[DFT-r2SCAN] Sn2CaSrO6 in Pmma, ordering with Pmma symmetry, 33% of pairs unlike: heat of formation = -2.50 eV/atom